formula, symmetry, system, theory, remark, result
SrCaHgAs2 (100), Cmc21, thickness t = 8.7 Å, SG4, doubtful: it includes the strain energy of another functional's geometry, surface energy γ 0.88 J m-2
Ti6RuFe (100), I4/mmm, thickness t = 6.3 Å, r²SCAN, -, surface energy γ 2.09 J m-2
NaAuO2 (100), Cmcm, thickness t = 3.6 Å, HISS, -, calculated E_gap 4.35 eV
LaRh2B2N, I4/mmm, "Cl at the N position, 1 out of 5", HISS, -, average DOS within approximately ±0.4 eV of the Fermi level 0.161 states/eV per atom
CoPt2Pd (11-20), R-3m, thickness t = 4.1 Å, PBEsol+SOC, -, calculated E_gap 0.00 eV
Al4SeS3Cl4, P3m1, -, PET-MAD-S 1.6+D3(BJ) (machine-learned potential), -, C44 6.32 GPa; frequency of the highest optical mode at Γ in the computed cell 587.9 cm^-1; enthalpy of mixing ΔH_mix from the P3m1 end members AlSCl and AlSeCl 3.496 meV per atom; νH 0.274
MnCu2Al Heusler alloy, Fm-3m, "neutral vacant Cu site, 32 atoms per supercell, pure elements as reference", PBEsol, -, E_form 0.98 eV
Ga3AlP3Sb, Amm2, "Sn at the Al position, 1 out of 4", HSE06, -, calculated width of the largest electronic gap close to EF 0.670 eV; calculated occupied-unoccupied gap 0.000 eV
Ir2Ni5Pt7Ag2, I-42m, -, PBEsol, -, volume 13.7 Å3/atom
PbN3Br (010), Pnma, thickness t = 6.3 Å, PET-MAD-S 1.6 (machine-learned potential), -, surface energy γ 0.26 J m-2
YNbAsO, P4/nmm, "neutral vacant Nb site, 32 atoms per supercell, pure elements as reference", HSE06, doubtful: it includes the strain energy of another functional's geometry, E_form 1.24 eV
Ba4PdCuZn2, P-6m2, "In at the Pd position, 1 out of 4", PBEsol, -, average DOS within approximately ±0.4 eV of the Fermi level 0.823 states/eV per atom
monoclinic TaTe2, C2/m, "Hf at the Ta position (site 1 of 2), 1 out of 9", r²SCAN, -, average DOS within approximately ±0.4 eV of the Fermi level 0.394 states/eV per atom
LaCu4Ga6, P-6m2, "neutral Ga vacancy (12-fold site), 33-atom cell", PBEsol, -, average DOS within approximately ±0.4 eV of the Fermi level 0.315 states/eV per atom
TiFeO4, I-4m2, "Ru at the Fe position, 1 out of 5", r2SCAN+rVV10, doubtful, ΔE_sub 0.34 eV
Y2SiMoO8, C2, -, r²SCAN, -, a-axis lattice constant 7.121 Å; unit-cell edge length b 11.00 Å; unit cell dimension c 5.036 Å
HfRh4Zn2Al, P4/mmm, -, r²SCAN, -, average DOS within approximately ±0.4 eV of the Fermi level 0.234 states/eV per atom
RbKAuP, Amm2, "neutral vacant Au site, 32 atoms/cell", TASK, -, net spin magnetic moment per cell 0.963 μ_B; largest local magnetic moment (spin contribution) 0.138 μ_B
Au5Ag2, P-1, "neutral vacant Ag site, supercell of 28 atoms, under silver-rich conditions", SevenNet-0 (machine-learned potential), -, E_form 0.53 eV
La2CoGe2, C2/m, -, r²SCAN, -, a-axis lattice constant 11.22 Å; unit-cell edge length b 4.201 Å; unit cell dimension c 11.12 Å
IrNi2InB, P2/m, -, PBEsol, -, average DOS within approximately ±0.4 eV of the Fermi level 0.467 states/eV per atom
CrPO5, Cc, "neutral vacant O site (site 1 of 5), 28 atoms/cell", PBEsol, -, net spin magnetic moment per cell 6 μ_B; largest local magnetic moment (spin contribution) 1.922 μ_B
ZrCoSi, Pnma, -, rev-vdW-DF2, doubtful: it includes the strain energy of another functional's geometry, formation energy per atom -0.88 eV atom⁻¹
Os3As2, P-3m1, -, r²SCAN, -, volume 15.5 Å3/atom